r2SCAN run on Sb2Te2Se (Immm) finished: formation energy = -0.11 eV per atom
MACE-MPA-0 (machine-learned potential) run on SnSi6C (P-42m), +2.4% biaxial strain in the (001) plane finished: volume = 19.0 Å³ per atom
TM run on Ag2CdTiTe4 (I-42m) finished: electron effective mass = 0.88 electron masses
LDA run on δ-hafnium nitride finished: density of states within about 0.4 eV of the Fermi level = 0.294 states/eV per atom
r2SCAN run on CeIrGa3 (Fmm2) finished: volume = 19.0 Å³ per atom
PET-OMat-S (machine-learned potential) run on Al3B4N7 (R3m), at 2.5 GPa finished: volume = 7.9 Å³ per atom
PBEsol run on ZrW2N3 (Cm) finished: formation energy = -0.85 eV per atom
v2-sregTM run on YPd2Al3 (P6/mmm), +3% biaxial strain in the (10-10) plane, other dimensions held finished: density of states within about 0.2 eV of the Fermi level = 0.434 states/eV per atom